Crystal; Space group; Theory; Optical dielectric constant calculated with r2SCAN
cristobalite-type BAsO₄; -; r2SCAN; 2.85
ZnHg₃F₄; #14; r2SCAN; 5.81
BiZn2O3(OH)3; P21/m; r2SCAN; 3.95
V2W8Mo2O35; C2; r2SCAN; 5.44